{"compound": "TaRu2P2", "space_group": "P-3m1", "method": "PBEsol", "density of states within about 0.2 eV of the Fermi level [states/eV per atom]": 0.726}